With DFT-r2SCAN, we obtain for Au4In3Sn3 (P3m1, trigonal) a volume of 24 Å³/atom. Calculations on CaSnN2 (I-42d, tetragonal) (treated as non-magnetic) with DFT-r2SCAN yield a volume of 16 Å³/atom. Calculations on Y2ScB5 (Cmcm, orthorhombic) with DFT-PBE yield a volume of 12 Å³/atom. With DFT-r2SCAN, we obtain for UMgPt2 (Fm-3m, cubic) (treated as non-magnetic) a volume of 19 Å³/atom.